Simulation summary

Crystal & Theory & Remark & Result \\
\hline
melt-quenched amorphous Si$_{33.5}$Al$_{4.1}$O$_{40.5}$N$_{21.8}$ & r2SCAN meta-GGA & a learned potential made the glass & static dielectric constant 5.68 \\
amorphous Ge35As15Sn15Te35 & r2SCAN with HSE06's shift & a learned potential made the glass & refractive index at 1550 nm 4.850 \\
melt-quenched amorphous Si$_{23.6}$B$_{11.8}$Ba$_{6.7}$O$_{30.1}$N$_{27.8}$ & r2SCAN+rVV10 & a learned potential made the glass & mean bond length 1.995 Å; formation energy -2.00 eV/atom \\
melt-quenched amorphous Si$_{13}$Ta$_{13}$La$_{11.2}$O$_{37.7}$N$_{25.1}$ & r2SCAN meta-GGA & a learned potential made the glass & formation energy -2.386 eV/atom \\
melt-quenched amorphous germanium-antimony-selenium-sulfur (17 at.% Ge, 23 at.% Sb, 40 at.% Se and 20 at.% S) & r2SCAN meta-GGA & a learned potential made the glass & static dielectric constant 18.0 \\
melt-quenched amorphous arsenic-tellurium-selenium (10 at.% As, 37 at.% Te and 53 at.% Se) & r2SCAN+rVV10 & a learned potential made the glass & density 4.966 g/cm³; Young's modulus 16.4 GPa; mean coordination 2.21; mean bond length 2.564 Å; formation energy 0.0722 eV/atom \\
melt-quenched amorphous Ti$_{12.2}$Ta$_{11.6}$Zr$_{7.5}$O$_{68.6}$ & r2SCAN+rVV10 & a learned potential made the glass & density 5.925 g/cm³; Young's modulus 105 GPa; mean coordination of the cations 5.88; mean bond length 2.001 Å; formation energy -3.25 eV/atom \\
melt-quenched amorphous arsenic-tellurium-selenium (50 at.% As, 39 at.% Te and 11 at.% Se) & r2SCAN+rVV10 & a learned potential made the glass & density 5.114 g/cm³; Young's modulus 18.9 GPa; mean coordination 2.51; mean bond length 2.579 Å; formation energy 0.0880 eV/atom \\
amorphous Si71Al29 oxynitride with 20% N & r2SCAN with HSE06's shift & a learned potential made the glass & computed Tauc gap 5.89 eV; refractive index at 633 nm 1.604 \\
melt-quenched amorphous germanium-tellurium-selenium-sulfur (27 at.% Ge, 20 at.% Te, 41 at.% Se and 12 at.% S) & r2SCAN meta-GGA & a learned potential made the glass & static dielectric constant 10.4 \\
amorphous Ge47Si23Se30 & r2SCAN with HSE06's shift & a learned potential made the glass & refractive index at 1550 nm 3.653 \\
melt-quenched amorphous germanium-silicon-tellurium-sulfur (11 at.% Ge, 6 at.% Si, 65 at.% Te and 18 at.% S) & r2SCAN with HSE06's shift & a learned potential made the glass & refractive index at 1550 nm 3.765 \\
melt-quenched amorphous La$_{34.6}$Hf$_{8.7}$O$_{31.8}$N$_{25}$ & r2SCAN+rVV10 & a learned potential made the glass & density 6.841 g/cm³; Young's modulus 81.5 GPa; mean coordination of the cations 5.61; mean bond length 2.414 Å; formation energy -2.68 eV/atom \\
melt-quenched amorphous Si$_{30.9}$Al$_{5.5}$O$_{50.9}$N$_{12.7}$ & r2SCAN with HSE06's shift & a learned potential made the glass & computed Tauc gap 5.63 eV; refractive index at 633 nm 1.622 \\
amorphous Mg$_{0.45}$Al$_{0.405}$Y$_{0.08}$Si$_{0.065}$O$_{1.31}$ & r2SCAN meta-GGA & a learned potential made the glass & computed gap with tail states 3.93 eV \\
melt-quenched amorphous Si$_{19.5}$B$_{8.6}$Na$_{7}$Al$_{3.9}$O$_{61.1}$ & r2SCAN meta-GGA & a learned potential made the glass & static dielectric constant 4.66 \\